First-principles data

Compound; Space group; Method; Remark; Result
PmHICl; R3m, #160; HSE06; 4f levels left out; theoretical E_g 4.32 eV
AgGeF5; C2/c, #15; r2SCAN; -; "EFG V_zz (Ag) -3.22 ×10²¹ V/m²; asymmetry parameter of the electric field gradient at Ag 0.18; EFG V_zz (Ge) 15.0 ×10²¹ V/m²; asymmetry parameter of the electric field gradient at Ge 0.20; Ge quadrupolar coupling constant C_Q (absolute value) 70.9 MHz; highest pure quadrupole resonance frequency of germanium 11.8 MHz"
K2TaF7; Pnma, #62; r2SCAN; -; "shortest Ta–F distance 1.95 angstrom; shortest K–F distance 2.67 angstrom"
Ag3CrI2F6; C2/m, #12; r²SCAN+U; -; cell volume per atom 18.8 Å3/atom
ThNiCd; Cmcm, #63; r2SCAN; -; "imaginary part of the interband dielectric function at 3 eV 12; imaginary part of the interband dielectric function at 5 eV 7.6"
Ca2PtBi; P4/mmm, #123; r²SCAN+rVV10; -; theoretical E_g (with SOC) 0.00 eV
Ta6IrSb; Pm-3; r2SCAN; -; cell volume per atom 17.7 Å3/atom
FrOsF6; R-3; r²SCAN shifted to the HSE06 gap; -; "refractive index perpendicular to the c axis at 589 nm 1.60; c-axis refractive index at 589 nm 1.61"